Simulation summary

Crystal	Symmetry	Functional	ω_p [eV]	Fermi velocity v_F (rms) [×10⁵ m/s]	Resistivity–mean free path product (ρλ) [×10⁻¹⁶ Ω m²]	Smallest intraband plasma frequency [eV]	Maximum Drude plasma frequency [eV]	Figure of merit ρλ along the optimal transport axis [×10⁻¹⁶ Ω m²]
tetragonal In₅Sn₄Bi	P4/mmm, No. 123	r²SCAN	8.55	12.4	8.78	7.40	9.06	7.90
tetragonal BaCoAgP	P4/nmm, No. 129	r²SCAN	3.50	4.30	19.8	1.17	4.21	14.0
tetragonal Sr₂AgIn₈	P4/mmm, No. 123	r²SCAN	5.51	8.24	14.2	4.67	5.89	13.0
orthorhombic Ca₃La₃Ni₄	Amm2, No. 38	r²SCAN	2.07	2.39	29.8	1.85	2.23	25.8